Calculated properties

Calculations on a Cl atom (in Cl3Ti; bonded to Ti) of the adsorbed product of the step TiCl3* → TiCl2* + Cl* (earlier: TiCl4 dissociates at its bond to Cl) on bare monoclinic HfO2(-111) (coverage 0.76 per nm²) with r2SCAN+rVV10 (remark: the product may have lower forms) yield a Cl–Ti bond length of 2.21 Å and a height along the surface normal, measured from the adsorbate-free slab's topmost heavy atom of 3.4 Å.